First-principles data

compound & space group & case & functional & remark & result \\
\hline
W₇Ag & Cmmm & (100) surface plane, film thickness 7.9 Å & HSE06 & - & work function 4.17 eV \\
NbWS₃Te & Pm & neutral Te-on-W antisite, 36-atom host supercell & r2SCAN-L & - & density of states within about 0.4 eV of the Fermi level 0.422 states/eV per atom \\
Ga₆P₅As & P31m & - & HSE06 & - & theoretical widest gap near the Fermi level 2.000 eV; theoretical gap between filled and empty levels 2.000 eV \\
Ru₂Ir₃Zn & P4/mmm & (110) surface plane, film thickness 3.8 Å & PBEsol & - & density of states within about 0.2 eV of the Fermi level 1.751 states/eV per atom \\
tribarium silicate (Ba₃SiO₅) & I4/mcm & Ni substitutional on Si, 1 of 4 replaced & r2SCAN & - & substitution energy 8.32 eV \\
GaAl₅Sb₆ & R3 & neutral Sb-on-Ga antisite, 48-atom host supercell & HSE06 & - & theoretical widest gap near the Fermi level 0.688 eV; theoretical gap between filled and empty levels 0.688 eV \\
Sr2MgZn & - & (110) film, about 8 Å thick & PBEsol & - & lattice constant a 5.626 Å; lattice constant b 7.957 Å; mean distance to the nearest neighbour 3.341 Å; height between the outermost atoms 5.847 Å \\
Sc₅BiTe₄ & C2/m & S substitutional on Te (site 1 of 2), 1 of 12 replaced & r2SCAN & - & density of states within about 0.4 eV of the Fermi level 0.575 states/eV per atom \\
Mo₂Rh₅Co & Amm2 & - & PBEsol & - & lattice constant a 4.274 Å; lattice constant b 5.382 Å; lattice constant c 9.328 Å \\
BaPdO₃ & C2/m & (100) surface plane, film thickness 14.6 Å & r2SCAN & - & surface energy 0.51 J/m2 \\
Tl₂TcCl₆ & Fm3̄m & neutral Tl-on-Tc antisite, 36-atom host supercell & PBEsol & - & density of states within about 0.4 eV of the Fermi level 0.631 states/eV per atom \\
Au2Cu2SnBi & I4mm & - & r2SCAN+rVV10 & - & theoretical band gap 0.00 eV \\
Cr₂CoB₂ & P4/mbm & (101) surface plane, film thickness 7.8 Å & PBEsol & doubtful & density of states within about 0.2 eV of the Fermi level 0.944 states/eV per atom; spin polarisation near the Fermi level -17.82 %; largest spin moment on one atom 2.041 μB \\
Mg2In9Ga & P4/mmm & - & PET-OMAD-S (machine-learned potential) & - & elastic constant C44 11.38 GPa; Poisson's ratio (Hill average) 0.411 \\
RbSb & P212121 & (001) surface, 12.7 Å film & r2SCAN & - & surface energy 0.17 J/m2 \\
Nb₃V₂N₅ & P6̄m2 & As substitutional on N (next to 3 Nb and 3 V), 1 of 20 replaced & HSE06 & - & density of states within about 0.4 eV of the Fermi level 0.079 states/eV per atom \\